Computed values

monoclinic Fe₄SbB₃O₁₀ (Cm) by PBE+U -> E_f -2.08 eV per atom